Computed values

| compound | space group | theory | remark | result |
|---|---|---|---|---|
| SrAgSH | P4/nmm | SevenNet-0 (machine-learned potential) | doubtful: it relaxed to a cell whose proportions differ from the given one's by over 8% | polycrystalline shear modulus in the Voigt-Reuss-Hill approximation 19.92 GPa; Hill-averaged Young's modulus 52.91 GPa; second-order elastic constant C11 93.47 GPa; second-order elastic constant C12 44.51 GPa; second-order elastic constant C13 41.84 GPa; second-order elastic constant C33 49.41 GPa |
| LuGaO3 | C2/m | DFT-r2SCAN | doubtful | harmonic mean of the directional hole effective masses 1.652 m₀ |